DFT results

CdAs$_{2}$ (space group P2$_{1}$/c) was studied in r2SCAN+rVV10, where its shear modulus equals 20 GPa and its Young's modulus E equals 53 GPa.

Within r²SCAN, Cr$_{2}$UO$_{6}$ (space group P$\bar{3}$1m) is found to have a shear modulus of 87 GPa and a Young's modulus E of 231 GPa.

TiV$_{2}$N (space group P4/nmm) was studied in r²SCAN, where its shear modulus equals 94 GPa and its Young's modulus E equals 245 GPa.

NiHg$_{7}$As$_{8}$P$_{8}$ (space group P1) was studied in r2SCAN+rVV10, where its shear modulus equals 14 GPa and its Young's modulus E equals 36 GPa.

Pr2LuBi3 (space group P-3m1) was studied in r2SCAN+rVV10, where its shear modulus equals 35 GPa and its Young's modulus E equals 87 GPa.

orthorhombic Bi2Se3 (space group Pnma) was studied in r2SCAN+rVV10, where its shear modulus equals 14 GPa and its Young's modulus E equals 37 GPa. Experiment gives Bi2Se3 (R-3m) a Young's modulus of 110.2 GPa (Se-deficient, Bi-rich, c-axis-oriented film on InP(111), nanoindentation).

Within r2SCAN+rVV10, Li₂CeCl₆ (space group P3̄1m) is found to have a shear modulus of 9 GPa and a Young's modulus E of 23 GPa.

Within r²SCAN, Y6MnBi2 (space group P-62m) is found to have a shear modulus of 34 GPa and a Young's modulus E of 85 GPa.